Calculated properties

When rhombohedral Sc2O3 (scandium oxide) in R-3c is calculated with PBE+D2, the calculated band gap is 4.18 eV. Measurements on Sc2O3 (Ia-3) find a band gap of 5.7 eV.
We ran GW (G₀W₀@PBE) on t-hafnium oxide (uniaxial strain ∥ [001]: +2%, transverse dimensions constant) and found that its calculated band gap is 6.11 eV. As measured, unstrained HfO2 (amorphous) has a band gap of 5.7 eV (electron energy loss spectroscopy).
We ran HSE06@PBE on orthorhombic Ga2O3 (gallium oxide) in Pbcn (biaxially strained by +2.4% in the (001) plane, cell otherwise fixed) and found that its calculated band gap is 3.48 eV. When unstrained Ga2O3 (β, C2/m) is measured, the band gap is 4.85 eV.
We ran rev-vdW-DF2 on trigonal NbMoSe3S in P3m1 (-1.5% biaxial strain parallel to (0001)) and found that its calculated band gap is 0.00 eV.
When a nanosheet of SnTeSe (using the WTeSe cell parameters) is calculated with hybrid DFT (HSE06), the calculated band gap is 0.00 eV.
When In4P3As in Amm2 is calculated with GW (G₀W₀@PBEsol), the calculated band gap is 0.81 eV.
When orthorhombic TiSiO4 (titanium orthosilicate) in Cmmm is calculated with B3LYP, the calculated band gap is 2.99 eV.
When Ti2CuAl in Pmmm is calculated with WC, the calculated band gap is 0.00 eV.
When monoclinic InGaAlP3 in Cm (Cm chemical order, 71% hetero-pairs) is calculated with HSE06@PBE, the calculated band gap is 2.25 eV.
When SnCdO2 in P4mm (at 6 GPa) is calculated with DFT (PBE), the calculated band gap is 0.22 eV.
When rhombohedral Li7TaO6 in R3 (+0.75% uniaxial deformation along [1-100]) is calculated with HSE06@PBE, the calculated band gap is 6.37 eV.
We ran DFT (PBE) on cubic Li6NiCl8 in Fm-3m and found that its calculated band gap is 1.33 eV.